Computed values

The (221) face of Al1 B3 O7 Sr1 in Cmme (terminated by a half layer of O over a half layer of O and BO) was studied in DFT-r2SCAN, where its E$_{surf}$ equals 1.1 J m⁻². The (10$\bar{1}$4) face of intermetallic ZrPt$_{3}$Al$_{2}$ in P6$_{3}$/mmc (terminated by Al over Pt) was studied in DFT-r2SCAN, where its E$_{surf}$ equals 1.8 J m⁻². Within DFT-r2SCAN, the (010) face of K1 O8 Pr1 S2 in P$\bar{1}$ (terminated by O over O and K) is found to have an E$_{surf}$ of 0.3 J m⁻². The (211) surface of CeCd in P4/mmm (ending in CeCd over CeCd) was studied in DFT-r2SCAN, where its E$_{surf}$ equals 0.9 J m⁻². Within r2SCAN+U, the (001) surface of Ni2Si(P2O7)2 in C2/c (ending in O over O and P) is found to have an E$_{surf}$ of 1.0 J m⁻². Within DFT-r2SCAN, the (112) face of lanthanum nickel copper silicide (LaNiCuSi$_{2}$) in P4/nmm (terminated by Ni over Si) is found to have an E$_{surf}$ of 1.4 J m⁻². The (101) face of intermetallic Mn$_{3}$Co$_{4}$Al in I4/mmm (terminated by a half layer of Al over Co) was studied in DFT-r2SCAN, where its E$_{surf}$ equals 2.7 J m⁻². The (01$\bar{1}$) face of B4 O11 Sc2 Sr2 in P$\bar{1}$ (terminated by Sr over O) was studied in DFT-r2SCAN, where its E$_{surf}$ equals 0.7 J m⁻².